Ca5Li8MgN12Si4 (#12) | r2SCAN | ΔE vs. competing phases 33 meV atom⁻¹ | cohesion energy 4.48 eV/atom
Ag2BeSiSe2S2 (Pc) | r2SCAN+rVV10 | ΔE vs. competing phases 50 meV atom⁻¹
Be2Li6O5 (#2) | r2SCAN | ΔE vs. competing phases 29 meV atom⁻¹
Be61La4Si6 (#150) | r2SCAN | ΔE vs. competing phases 34 meV atom⁻¹ | cohesion energy 3.97 eV/atom | total density of states (TDOS) at E_F 0.13 per eV per atom
CsLa2Y2Te5 (R-3m) | r2SCAN+rVV10 | ΔE vs. competing phases 6 meV atom⁻¹ | total density of states (TDOS) at E_F 0.48 per eV per atom
Sn2Ti (#70) | r2SCAN+rVV10 | ΔE vs. competing phases 50 meV atom⁻¹ | total density of states (TDOS) at E_F 0.39 per eV per atom
B2 HfCo (Pm-3m) | r2SCAN | ΔE vs. competing phases -169 meV atom⁻¹ | total density of states (TDOS) at E_F 0.38 per eV per atom
Ti33Ge2Si13 (F222) | r2SCAN | ΔE vs. competing phases 39 meV atom⁻¹ | total density of states (TDOS) at E_F 0.55 per eV per atom